Calculated properties

We ran DFT-r2SCAN on Na$_{2}$LiNbO$_{4}$ (No. 7) and found that its heat of formation is -2.46 eV/atom. When CoNiAl$_{2}$ (No. 123) is calculated with DFT-r2SCAN, the heat of formation is -0.61 eV/atom. When YVGe (No. 129) is calculated with DFT-r2SCAN, the heat of formation is -0.65 eV/atom. When Ni$_{4}$Rh$_{3}$Pt (No. 21) is calculated with DFT-r2SCAN, the heat of formation is -0.01 eV/atom. We ran DFT-r2SCAN on LuSn$_{2}$NbO$_{6}$ (No. 148) and found that its heat of formation is -2.40 eV/atom. We ran DFT-PBE on Li$_{3}$U$_{2}$Sb$_{3}$ (No. 193) and found that its heat of formation is -0.38 eV/atom. We ran DFT-r2SCAN on Rb$_{2}$AgSb (No. 63) and found that its heat of formation is -0.49 eV/atom. We ran DFT-r2SCAN on NaVH$_{4}$ (No. 123) and found that its heat of formation is -0.21 eV/atom. When RbC4PO3 (P1) is calculated with r²SCAN+rVV10, the heat of formation is -1.35 eV/atom. We ran r²SCAN+rVV10 on Ag$_{3}$Cd$_{2}$Fe$_{3}$S$_{8}$ (No. 9) and found that its heat of formation is -0.46 eV/atom. When CuCo$_{2}$InTe$_{4}$ (No. 121) is calculated with r²SCAN+rVV10, the heat of formation is -0.15 eV/atom. We ran r²SCAN+U on TiVO$_{4}$ (No. 65) and found that its heat of formation is -2.86 eV/atom. We ran DFT-r2SCAN on Cs$_{2}$Rb$_{2}$Al$_{3}$F$_{13}$ (No. 123) and found that its heat of formation is -3.56 eV/atom. We ran r²SCAN+U on LiVO2 (P63mc) and found that its heat of formation is -2.44 eV/atom. When ZnIn$_{2}$P$_{2}$ (No. 187) is calculated with r²SCAN+rVV10, the heat of formation is -0.14 eV/atom. When CaTi$_{6}$O$_{13}$ (No. 2) is calculated with DFT-r2SCAN, the heat of formation is -3.23 eV/atom.